We ran r2SCAN on BaSr3Sb2O (I4mm) and found that its powder d_eff is 12.4 pm/V, its largest nonlinear optical coefficient d with fundamental and second harmonic polarised in the same direction is 13.9 pm/V and its Miller δ is 0.048 pm/V. When Mg6CoO8 (Fm-3m) is calculated with r²SCAN+U, the energy above hull (E_hull) is 0.0 meV per atom and the crystal density is 3.81 g cm⁻³. We ran r²SCAN and r²SCAN+rVV10 on MgCdTeSe (Cc) and found that its static relative permittivity is 8.5. We ran r2SCAN on CuHg2AlS4 (I-4) (at 300 K) and found that its lattice thermal conductivity along the a axis within a single 100 nm grain is 0.66 W m-1 K-1, its lattice contribution to the thermal conductivity along b within one grain of size 100 nm is 0.66 W m-1 K-1 and its intragranular κ_lat along the c axis (grain size 100 nm) is 0.52 W m-1 K-1.